Formula & Space group & System & observed & Functional & Result \\
\hline
Pt₂GeSi & Pmn2₁, orthorhombic & (100) surface plane, t_film = 5.4 Å & - & DFT-PBEsol & N(E) within ~0.2 eV of E_F 0.439 states/eV per atom \\
tetragonal iron(II) telluride & P4/nmm, tetragonal & - & ordered moment = 2 μB (for Fe, approximate, slightly off-stoichiometric) & rev-vdW-DF2 & N(E) within ~0.2 eV of E_F 0.723 states/eV per atom; Fermi-surface average of v_F 2.890 10⁵ m/s; spin polarization near the Fermi level 15.50 %; maximum site-projected spin moment 1.981 Bohr magnetons \\